First-principles data

Task: estimate the r2SCAN result for anti-rutile Ti₂N ((110)-plane biaxial strain: +1.2%).
Answer: density of states within about 0.2 eV of the Fermi energy 0.467 states/eV per atom, strain energy per atom 5.048 meV atom⁻¹ and average of the two in-plane principal stresses (tension taken as positive) 5.571 GPa